Computed values

Task: estimate the HSE06+D3 result for ordered BBr0.5I2.5 (Pm) (2 GPa).
Answer: lowest zone-center optical phonon frequency (negative if imaginary) 33.44 cm-1

Task: estimate the DFT-PBEsol result for GdKO2 (R-3m).
Answer: magnetic moment 1.8 Bohr magnetons per atom

Q: What does r2SCANh give for ordered Mg0.8Zn0.2O (R-3m) (biaxial ε_∥ = +0.8%, (0001) plane)?
A: The calculated E_g is 5.1 eV.

Task: estimate the rVV10 result for AuNCO (Cmcm).
Answer: CBM effective mass 0.94 m₀